Calculated properties

Within r2SCAN, U4RhGa12 in Im-3m is found to have an elastic stiffness C11 of 186 GPa, an elastic stiffness C12 of 55.6 GPa and an elastic stiffness C44 of 79.1 GPa. Within r2SCAN+rVV10, trigonal BaCaAg<sub>2</sub>Bi<sub>2</sub> in #164 is found to have a 6p-projected electron count per Bi site in the occupied bands of 4.6 and an occupied Bi 6p band centre relative to E<sub>F</sub> of -2.59 eV.